Relaxed structures from a DFT study of these cases:
- Zr in place of one Si atom 0.4 Å below the Sc-terminated ScSi(010) surface; axes c < a < b
- Zr in place of one Si atom 2.1 Å below the Sc-terminated ScSi(010) surface; axes c < a < b
- Zr in place of one Si atom 5.4 Å below the Sc-terminated ScSi(010) surface; axes c < a < b

They can include metastable forms, forms that only their symmetry keeps from distorting, and reference structures, such as a clean host or a free molecule. Many lattices were held, and may come from another functional. Learned potentials proposed many of the starting structures, and made any amorphous part.

A slab (24 Sc, 23 Si and 1 Zr atoms), relaxed in rev-vdW-DF2 with the first 16 atoms held:
48
Lattice="7.9506 0 0 -3.9753 7.3165 0 0 0 26.1" pbc="T T F"
Sc 1.988 2.744 5.5
Sc 5.963 2.744 5.5
Sc -1.988 6.402 5.5
Sc 1.988 6.402 5.5
Si 0 0.915 6.062
Si 3.975 0.915 6.062
Si 0 4.573 6.062
Si 3.975 4.573 6.062
Si 0 2.744 7.682
Si 3.975 2.744 7.682
Si 0 6.402 7.682
Si 3.975 6.402 7.682
Sc 1.988 0.915 8.244
Sc 5.963 0.915 8.244
Sc -1.988 4.573 8.244
Sc 1.988 4.573 8.244
Sc -0.001 2.743 10.415
Sc 3.974 2.746 10.435
Sc -0.001 6.408 10.442
Sc 3.974 6.393 10.443
Si 1.979 0.902 10.991
Si 5.969 0.901 10.991
Si -1.984 4.586 11.003
Si 1.981 4.586 11.002
Si 1.973 2.742 12.554
Si 5.975 2.742 12.554
Si -1.988 6.406 12.64
Si 1.985 6.405 12.64
Sc -0.002 0.904 13.2
Sc 3.974 0.951 13.199
Sc 3.974 4.543 13.245
Sc -0.002 4.579 13.199
Sc 1.765 2.745 15.253
Sc 6.178 2.745 15.253
Sc -2.017 6.444 15.448
Sc 2.011 6.444 15.448
Si 3.972 1.154 15.929
Si -0.003 0.895 16.039
Si -0.003 4.708 16.013
Zr 3.971 3.913 16.515
Si -0.003 2.862 17.579
Si -0.004 6.582 17.59
Si 3.971 6.491 17.698
Sc 2.107 1.196 18.089
Sc 5.836 1.197 18.089
Sc -1.893 4.716 18.307
Sc 1.885 4.717 18.308
Si 3.971 2.971 19.051

A slab (24 Sc, 23 Si and 1 Zr atoms), relaxed in rev-vdW-DF2 with the first 16 atoms held:
48
Lattice="7.9506 0 0 -3.9753 7.3165 0 0 0 26.1" pbc="T T F"
Sc 1.988 2.744 5.5
Sc 5.963 2.744 5.5
Sc -1.988 6.402 5.5
Sc 1.988 6.402 5.5
Si 0 0.915 6.062
Si 3.975 0.915 6.062
Si 0 4.573 6.062
Si 3.975 4.573 6.062
Si 0 2.744 7.682
Si 3.975 2.744 7.682
Si 0 6.402 7.682
Si 3.975 6.402 7.682
Sc 1.988 0.915 8.244
Sc 5.963 0.915 8.244
Sc -1.988 4.573 8.244
Sc 1.988 4.573 8.244
Sc -0.002 6.402 10.421
Sc 3.973 6.402 10.422
Sc -0.001 2.744 10.468
Sc 3.972 2.744 10.468
Si 1.986 0.924 10.97
Si 5.961 0.904 11.024
Si -1.99 4.584 11.024
Si 1.985 4.563 10.973
Si 5.96 2.745 12.631
Si 1.985 6.299 12.604
Si -1.99 6.507 12.605
Zr 1.989 2.74 12.893
Sc -0.126 0.815 13.244
Sc 4.097 0.813 13.244
Sc -0.123 4.673 13.243
Sc 4.095 4.675 13.243
Sc 5.958 2.745 15.431
Sc -1.992 6.445 15.409
Sc 1.983 6.362 15.41
Sc 1.982 2.746 15.676
Si -0.02 0.903 16.026
Si 3.984 0.903 16.025
Si -0.02 4.588 16.025
Si 3.985 4.588 16.025
Si -0.037 2.745 17.718
Si 4.001 2.745 17.716
Si -0.005 6.403 17.69
Si 3.97 6.403 17.69
Sc 1.983 0.915 18.102
Sc 5.958 0.894 18.103
Sc -1.993 4.597 18.103
Sc 1.983 4.576 18.102
